Computed values

r2SCAN predicts that the (110) surface of Ba3TlN in C2/m has a work function Φ of 2.54 eV.

r2SCAN predicts that a (210)-oriented SnPdSm surface in Pnma has a work function Φ of 3.52 eV.

r2SCAN+rVV10 predicts that a (11-20)-oriented Rh3Y surface in P63/mmc has a work function Φ of 3.98 eV.

r2SCAN gives the (013) surface of Mg4NiSn in Immm (no spin) a work function Φ of 3.52 eV.